Computed values

Q: What does HSE06 give for B_Si at a Si dangling-bond site backed by three Si atoms near the Si(001)/Si$_2$N$_2$O interface (1.0 Å into the Si from interface 2) (remark: one site in one model; not checked against measurements)?
A: The passivation reaction energy (negative if exothermic) exchanging atoms with α-rhombohedral B and Si (Fermi level at mid-gap of Si) is 0.93 eV.

Q: What does r²SCAN give for a B atom on the Si dangling-bond site, back-bonded to two Si and one O, near the Al$_2$O$_3$/Si(001) interface (0.6 Å into the Si from interface 1, the upper (001) face of Si against Al2O3) (remark: one site in one model; not checked against measurements)?
A: The passivation reaction energy (negative if exothermic) exchanging atoms with α-rhombohedral B and Si (Fermi level at mid-gap of Si) is -0.17 eV.